CHCC* → CH* + C2* on Si-terminated tetragonal MoSi2(112)
functional: harmonic transition-state theory on optB88-vdW//rev-vdW-DF2
remark: the same calculation in rev-vdW-DF2 missed its lab check on barriers; the surface itself rearranges; a much lower path may exist
log₁₀ of the forward rate constant k_f (s⁻¹) at 200 °C: -9.2
log₁₀ of the forward rate constant k_f (s⁻¹) at 300 °C: -5.3
log₁₀ of the forward rate constant k_f (s⁻¹) at 400 °C: -2.6
common logarithm of the rate constant of the back reaction in s⁻¹ per site, at 300 °C and unit coverages: 1.4